PET-OMat-S (machine-learned potential) predicts that Sc2ZrAgCu2Al3 in #38 (remark: without LO-TO splitting) has a highest phonon wavenumber at q = 0 (without LO–TO splitting) of 312 1/cm.